Sc3Cu4 (I4/mmm), +1.6% biaxial strain in the (001) plane by r²SCAN => magnetic moment 0.15 μB per atom
NpNi2Ge2 (P4/mmm), +0.5% uniaxial strain along [001] by LDA => magnetic moment 0.00 μB per atom